At the r²SCAN+rVV10 level, HfCp(NMe2)3 adsorbed on fluorinated monoclinic ZrO2(-111), with 18.0 F per nm² (coverage 0.75 per nm², intact) (remark: the surface is metastable, as it has a lower form; a bond of the surface opens) shows a Q$_{Bader}$(adsorbate), net of 0.34 e and a change in vacuum level on adsorption of -2.22 eV.